Q: What does r2SCAN meta-GGA give for Pd2Au in #139?
A: The magnetic moment is 0.0 μB/atom.

Q: What does r2SCAN+U give for KYMnWO6 in P21?
A: The density is 6.11 g/cm³ and the energy above competing phases is 12 meV/atom.

Task: estimate the BEEF-vdW, on RPBE's structures result for a (001)-oriented Ti2CN surface in #123.
Answer: adsorption energy of Cl by BEEF-vdW -1.21 eV

Q: What does r2SCAN meta-GGA give for W54F in #115 (spin-paired calculation)?
A: The density is 18.97 g/cm³, the cohesive energy is 7.79 eV/atom and the states at Fermi level is 0.41 per eV per atom.

Q: What does G0W0 with spin-orbit coupling give for La3BiO7 in #63?
A: The theoretical band gap is 3.1 eV.

Q: What does r2SCAN+rVV10 give for Ba2LaAg5S6 in #12?
A: The bulk modulus is 59 GPa.

Q: What does r2SCAN meta-GGA give for TiGa2Al in P4/mmm?
A: The bulk modulus is 111 GPa.

Q: What does the study of a defect (r2SCAN, against HSE06's band edges) give for V_O in Rb3KO2 in #12?
A: The mid-gap formation energy of an O vacancy at the oxygen-poor limit is 0.90 eV.